Q: What does optB86b-vdW give for Ti3W5 (Im-3m)?
A: The atomic volume is 15.7 Å^3/atom.

Q: What does LDA give for Mg2TiAl (P4/mmm)?
A: The atomic volume is 17.7 Å^3/atom.

Q: What does HSE06 give for GaAlNP (P3m1) (pressure: 1.5 GPa)?
A: The atomic volume is 15.2 Å^3/atom.

Task: estimate the GGA-PBEsol result for TiV2TaSi4 (Pmm2).
Answer: atomic volume 14.0 Å^3/atom

Task: estimate the r²SCAN result for CaMg5N4 (C2).
Answer: atomic volume 12.9 Å^3/atom

Q: What does GGA-PBEsol give for LaIrSiN (P4/nmm)?
A: The atomic volume is 16.3 Å^3/atom.

Q: What does GGA-PBEsol give for Li2CdSnTe3Se (Cm)?
A: The atomic volume is 30.1 Å^3/atom.

Q: What does HSE03 give for cubic TiAl3 ((001) biaxial strain, ε = +0.5%)?
A: The atomic volume is 15.6 Å^3/atom.